Cu Σ11(113) GB + Cu vacancy (loose site) + S_Cu (tight site) in a 2× cell; LDA (SIESTA, on a learned potential's structure, single-ζ); specific resistance 0.8807 fΩ m²